First-principles data

| Formula | Symmetry | Case | Theory | Remark | Theoretical band gap [eV] | experiment |
|---|---|---|---|---|---|---|
| zinc-blende AlP | F-43m | - | HSE06 | - | 2.35 | band gap = 2.42 eV (298 K) |
| In2AlGaO6 | R3 | -3% biaxial strain in the (0001) plane, other dimensions held | PBE0@PBE | - | 4.66 | - |
| Ge2BiSbTe5 | Cm | +3% biaxial strain in the (010) plane | r²SCAN | doubtful: the k-points may have missed a band edge, or a crossing of bands | 0.29 | - |
| InGaAl2Se6 | R3 | +3.38% shear strain between [0001] and [1-100] | HSE06@PBE | - | 0.98 | - |
| orthorhombic tridymite (SiO2) | C2221 | +1.5% biaxial strain in the (001) plane, other dimensions held | HSE06@PBE | - | 7.36 | unstrained SiO2 (amorphous, fused silica): band gap = 9.0 eV (298 K) |
| WSeTe | - | 2D slab, +1.2% biaxial strain in its plane | r²SCAN | - | 1.28 | - |
| LiNiP | Pnma | - | LDA | - | 0.00 | - |
| HfSn2N4 | Pm | - | HSE06@PBE | - | 1.65 | - |